DFT results

We ran r²SCAN+rVV10 on Mo3As5 (C2/m) and found that its volume is 16.9 Å³ per atom.

When F4 O3 Ta1 V1 (P3m1) is calculated with r²SCAN, the shear modulus is 20 GPa and the Young's modulus is 47 GPa.

When Ag1 As1 O6 Te1 (P3̄1c) is calculated with derived from G₀W₀@HSE06, the widening of HSE06's gap by G0W0 is 1.10 eV.

When Cr6 Cu7 Ga1 O14 (R3̄) is calculated with LDA, by the generalised Bloch theorem, the period of the spin spiral, by the generalised Bloch theorem is 11 Å.